First-principles data

Q: What does r²SCAN+rVV10 give for a Si₂Ge≡Ge• centre near the SiO2/relaxed Si0.5Ge0.5(001) interface (0.9 Å into the Si0.5Ge0.5 from interface 1, total charge 0, reaction: Ge-H + H′2 → Ge-H′ + HH′) (remark: one path at one site in one model; HSE06 and r2SCAN have different tops; the same calculation in HSE06 missed its lab check)?
A: The energy of the transition state relative to the neutral passivated site alone and H2 in the gas is 3.23 eV.